First-principles data

HSE run on Ge₅Si₄Sn (R3m, No. 160), neutral vacancy on the Ge sublattice (V_Ge) (site 2 of 5), 30-atom simulation cell finished: density of states within about 0.4 eV of the Fermi level = 0.160 states/eV per atom
HSE run on D019 InTi₃ (P6₃/mmc, No. 194), W at the Ti position (W_Ti), substitution level 1/18 finished: density of states within about 0.4 eV of the Fermi level = 0.651 states/eV per atom
HSE run on Hf₂MoN₃ (P6̄m2, No. 187), neutral Hf antisite on the Mo site (Hf_Mo), 48-atom simulation cell finished: density of states within about 0.4 eV of the Fermi level = 0.374 states/eV per atom
r²SCAN run on Ca₄In₃Mg (R3̄m, No. 166), Ga at the In position (Ga_In) (14-fold site), substitution level 1/12 finished: density of states within about 0.4 eV of the Fermi level = 0.457 states/eV per atom
HSE run on Al₆Co₂Ni₃Pt (P2/m, No. 10) finished: density of states within about 0.4 eV of the Fermi level = 0.226 states/eV per atom, spin polarisation near the Fermi level = 3.13 %, largest spin moment on one atom = 1.387 μB
r2SCAN+SOC run on Cu₂HgS₂SnTe₂ (C2, No. 5) (remark: doubtful: the average over energy may be far from the value at the Fermi level itself, and can even change the other way) finished: density of states within about 0.4 eV of the Fermi level = 0.113 states/eV per atom
HSEsol run on Si5C (P2/m) finished: density of states within about 0.4 eV of the Fermi level = 0.055 states/eV per atom
HSE run on Ag₂InLa₅ (I4/mcm, No. 140) finished: density of states within about 0.4 eV of the Fermi level = 0.996 states/eV per atom
MS0 run on O₆Rh₂W (P4₂/mnm, No. 136) finished: density of states within about 0.4 eV of the Fermi level = 0.155 states/eV per atom
r²SCAN run on AsLa₄Te₃ (I4/mmm, No. 139), Cl at the Te position (Cl_Te) (site 1 of 2), x_Cl = 16.7% finished: density of states within about 0.4 eV of the Fermi level = 0.611 states/eV per atom
r²SCAN run on Ba₂Bi₅Ga (I4mm, No. 107), Pb at the Bi position (Pb_Bi) (12-fold site), substitution level 1/20 (remark: doubtful) finished: density of states within about 0.4 eV of the Fermi level = 0.453 states/eV per atom
mBEEF run on BCaPt₃ (P3̄1m, No. 162), neutral B self-interstitial (Bᵢ), 30-atom simulation cell finished: density of states within about 0.4 eV of the Fermi level = 0.310 states/eV per atom
rev-vdW-DF2 run on Ag₃BaSn (I4mm, No. 107) finished: density of states within about 0.4 eV of the Fermi level = 0.443 states/eV per atom
r2SCAN+rVV10 run on Cu₂Mo₂NiPt₆W (Amm2, No. 38) finished: density of states within about 0.4 eV of the Fermi level = 0.766 states/eV per atom, energy of mixing from Mo2WPt6Cu3 and Mo2WPt6Ni3 in the Cmmm structure = 6.451 meV/atom
GGA-PBEsol run on CoMoTi₂ (Fm3̄m, No. 225), Sc at the Ti position (Sc_Ti), substitution level 1/16 finished: density of states within about 0.4 eV of the Fermi level = 0.954 states/eV per atom
GGA-PBEsol run on hexagonal FeGe (P6/mmm), Ru substituting for Fe, 1 in 18 finished: density of states within about 0.4 eV of the Fermi level = 0.824 states/eV per atom, spin polarisation near the Fermi level = -55.01 %, net spin moment of the cell = 22.22 μB, largest spin moment on one atom = 1.592 μB